formula	symmetry	system	functional	remark	result
orthorhombic Fe14ZnGe	Cmmm, no. 65	neutral vacancy on the Fe sublattice (V_Fe) (site 6 of 6), 32 atoms per supercell	GGA-PBEsol	-	DOS within ~0.4 eV of E_F 0.971 states/eV per atom; spin polarisation of the electronic states near the Fermi level 0.52 %; total spin moment per cell 57.72 Bohr magnetons; max. atomic spin moment m_s 2.399 Bohr magnetons
tetragonal TaNi6Ga	P4/mmm, no. 123	-	HSE12s	doubtful: the average over energy may be far from the value at the Fermi level itself, and can even change the other way	DOS within ~0.4 eV of E_F 0.167 states/eV per atom